1. breaking of the Si–O bond in the SiO2 model compound SiF3-OSiH3 by the HO2⁻ ion (its O–O bond remaining unbroken) under aqueous conditions, 3 additional explicit water molecules, 1 M etchant, associative mechanism: PBE0-D3(BJ)/SMD//B3LYP-D4 (remark: this method missed its lab check; the change with temperature is unreliable) log10 of the per-bond transition state theory rate in s⁻¹ at 80 °C in 1 M etchant 3.6
2. SiH2F-SiH3 + CH3CO3H reaction (aqueous Si-Si oxidation, cluster model of Si), stepwise oxidation mechanism, 3 additional explicit waters, etchant concentration 1 mol/L: LC-ωPBE-D3(BJ)/SMD//B3LYP-D4 (remark: this method missed its lab check; the change with temperature is unreliable) log10 of the per-bond transition state theory rate in s⁻¹ at 80 °C in 1 M etchant -2.5